DFT results

According to DFT-r2SCAN, Y2Cu2Ag [P4/mbm] has an imaginary part of the dielectric constant due to interband transitions at 3 eV of 9.3 and an imaginary part of the dielectric constant due to interband transitions at 5 eV of 5.4.
According to DFT-r2SCAN, Ba$_{2}$Bi$_{2}$SSc$_{2}$ [I4/mmm, tetragonal] has a magnetic ordering (Curie) temperature of 116 K, a mean-field ordering temperature of 143 K, a Curie-Weiss temperature θ$_{CW}$ of 143 K and a magnon energy bandwidth of 140 meV.
At the DFT-r2SCAN level, LaZrNbN3 [P21/m] shows a La 5d partial density of states at the Fermi level per eV per La atom of 0.19, a La 4f partial density of states at the Fermi level per eV per La atom of 0.082, a Zr 4d partial density of states at the Fermi level per eV per Zr atom of 0.33, a Nb 4d partial density of states at the Fermi level per eV per Nb atom of 0.87 and a N 2p partial density of states at the Fermi level per eV per N atom of 0.12.
At the DFT-r2SCAN level, Ni$_{2}$PdTe$_{2}$ [C2/c, monoclinic] shows a bare conduction-electron plasma energy E$_{p}$ of 4.35 eV, a lowest of the three principal unscreened plasma energies of 3.11 eV, an energy of the lowest-lying plasmon of 17.36 eV, a −Re(ε)/Im(ε) at a wavelength of 633 nm of 0.43, a solar absorptivity of the opaque material of 38 % and a luminous transmittance of a 10 nm thick film of 34 %.
According to r2SCAN+rVV10, C$_{6}$H$_{12}$N$_{4}$OS [P$\bar{1}$, triclinic] has an electron DOS effective mass of 8.0 mₑ, a conduction-band effective DOS at room temperature of 5.7e+20 cm⁻³, an energy of the next conduction band above the lowest one of 0.03 eV, an effective hole mass of 6.9 mₑ, a m*$_{DOS}$,h of 7.5 mₑ and an effective density of states for holes at room temperature of 5.1e+20 cm⁻³.
At the DFT-r2SCAN level, sodium hexafluorogallate [P2$_{1}$/c, monoclinic] shows a CBM effective mass of 0.58 mₑ.
At the r2SCAN shifted to the HSE06 gap level, Ag$_{2}$BaO$_{4}$Si [I222, orthorhombic] shows a calculated energy difference ΔE (absorption onset minus band gap) of 1.48 eV, an absorption threshold for vertical transitions at α = 10 μm⁻¹ of 4.86 eV, a direct-transition absorption coefficient α(589 nm) of 0.00 per μm and an ideal PCE at 0.5 μm absorber thickness (direct transitions only) of 0.9 %.
At the r2SCAN+rVV10 level, Nb$_{2}$PSe$_{10}$ [P2$_{1}$2$_{1}$2, orthorhombic] shows an energy above the ground-state hull of 0.0 meV/atom, a cohesive energy (E$_{coh}$) of 3.91 eV/atom and a density ρ of 4.52 g/cm3.
At the DFT-r2SCAN level, CNb$_{2}$Zn [P6$_{3}$/mmc, hexagonal] shows an average Bader volume of Nb of 14.1 Å^3, an average Bader volume of Zn of 18.8 Å^3 and an average Bader volume of C of 11.2 Å^3.
At the DFT-HSE06 level, PbLuF5 [C2/c] shows a calculated minimum direct energy gap of 6.75 eV, a calculated E$_{gap}$ with SO coupling of 6.02 eV and a calculated lowest direct bandgap including spin-orbit interaction of 6.25 eV.
At the r2SCAN+rVV10 level, CsKS$_{3}$V [C2/m, monoclinic] shows a hole effective mass along b of 1.6 mₑ and an effective hole mass along the crystallographic c axis of 36 mₑ.
At the DFT-r2SCAN level, In$_{2}$RhZr [Cmcm, orthorhombic] shows a bare conduction-electron plasma energy E$_{p}$ of 3.27 eV, a lowest of the three principal unscreened plasma energies of 2.21 eV, an energy of the lowest-lying plasmon of 14.01 eV, a −Re(ε)/Im(ε) at a wavelength of 633 nm of 0.05, a solar absorptivity of the opaque material of 42 % and a luminous transmittance of a 10 nm thick film of 20 %.
According to DFT-r2SCAN, Ga$_{2}$LaRu$_{3}$ [P6/mmm, hexagonal] has an average Bader volume of La of 20.8 Å^3, an average Bader volume of Ru of 19.2 Å^3 and an average Bader volume of Ga of 13.7 Å^3.
According to r2SCAN+rVV10, Be$_{2}$Cl$_{6}$Cu [C2/c, monoclinic] has an effective hole mass along a direction 18° from the a axis of 4.6 mₑ, a hole effective mass along b of 13 mₑ and a m* of holes at 18° from the normal to (001) of 18 mₑ.
According to DFT-HSE06, YMn4Am3O12 [Pm] has a calculated band gap E$_{g}$ of 1.83 eV.
At the r2SCAN+rVV10 level, Tl2NdBiS4 [P2/m] shows an energy offset between the first and second valence bands of 1.06 eV.
At the DFT-r2SCAN level, IrVO5 [C2/c] shows a C46 of -8.3 GPa.
At the DFT-r2SCAN level, KAlAs2O7 [P-1] shows a number of electrons in occupied 3p states per K atom of 6.0, an occupied K 3p band centre relative to the VBM of -11.12 eV, a number of electrons in occupied 3p states per Al atom of 0.7, an occupied Al 3p band centre relative to the VBM of -4.57 eV, a number of electrons in occupied 4s states per As atom of 0.5 and an occupied As 4s band centre relative to the VBM of -8.76 eV.
At the r2SCAN+rVV10 level, Rb2U2S5 [Cmce] shows an E$_{f}$ of -1.75 eV/atom.
According to DFT-r2SCAN, La3Y2 [R-3m] has a real permittivity ε′ at 633 nm of -8.3 and an imaginary relative permittivity (2nk) at 633 nm of 25.
At the r2SCAN shifted to the HSE06 gap level, CrCuHfS$_{4}$ [Cm, monoclinic] shows a calculated energy difference ΔE (absorption onset minus band gap) of 0.42 eV, an absorption threshold for vertical transitions at α = 10 μm⁻¹ of 2.19 eV, a direct-transition absorption coefficient α(589 nm) of 4.9 per μm and an ideal PCE at 0.5 μm absorber thickness (direct transitions only) of 19.2 %.
At the DFT-r2SCAN level, Au$_{4}$Ca$_{3}$Sb$_{2}$ [C2/m, monoclinic] shows a nearest-neighbour Au–Sb distance of 2.69 angstrom, a minimum Au–Au interatomic distance of 2.70 angstrom and a nearest-neighbour Ca–Au distance of 3.26 angstrom.
At the r2SCAN+rVV10 level, Cl$_{5}$CsLaLi [C2/c, monoclinic] shows an effective electron mass in the c direction of 28 mₑ.
According to DFT-r2SCAN, Al$_{6}$AuGaLa$_{2}$ [P4mm, tetragonal] has a nearest-neighbour Ga–Al distance of 2.50 angstrom, a nearest-neighbour Au–Al distance of 2.52 angstrom and a nearest-neighbour La–Al distance of 3.28 angstrom.
At the DFT-r2SCAN level, AgCu2SiF8 [P-1] shows an effective mass m$_{n}$* for electrons 15° away from [10$\bar{1}$] of 14 mₑ and an effective electron mass along a direction 11° from [010] of 30 mₑ.
According to r2SCAN+rVV10, As$_{2}$Ba$_{3}$Pd [Pnma, orthorhombic] has a CBM effective mass of 0.57 mₑ.
At the DFT-r2SCAN level, Y2MgIn [Fm-3m] shows an incompressibility of 55 GPa.
At the DFT-r2SCAN level, IrMg$_{3}$Pd$_{2}$Sn$_{3}$ [P$\bar{6}$2m, hexagonal] shows a L* value of 80, a CIE 1976 a* coordinate of -2, a CIELAB b* of 9 and a chroma C* of 10.
According to DFT-r2SCAN, CoIrVW [Pmmm, orthorhombic] has an imaginary part of the dielectric constant due to interband transitions at 0.5 eV of 51, an imaginary part of the dielectric constant due to interband transitions at 0.75 eV of 35, an imaginary part of the dielectric constant due to interband transitions at 1 eV of 32, an imaginary part of the dielectric constant due to interband transitions at 1.25 eV of 38, an imaginary part of the dielectric constant due to interband transitions at 1.5 eV of 40 and an imaginary part of the dielectric constant due to interband transitions at 2 eV of 38.
According to DFT-r2SCAN, C$_{2}$HfZr$_{2}$ [C2/c, monoclinic] has an average Bader volume of Hf of 16.3 Å^3, an average Bader volume of Zr of 15.5 Å^3 and an average Bader volume of C of 15.0 Å^3.
At the DFT-r2SCAN level, HfLi$_{6}$N$_{6}$Ti$_{2}$ [P$\bar{3}$, trigonal] shows an average Bader charge of Li of 0.85 e, an average Bader charge of Hf of 2.36 e, an average Bader charge of Ti of 2.02 e and an average Bader charge of N of -1.92 e.
According to DFT-r2SCAN, Co$_{5}$Nb [F$\bar{4}$3m, cubic] has a L* value of 79, a CIE 1976 a* coordinate of 1, a CIELAB b* of 0.00 and a chroma C* of 1.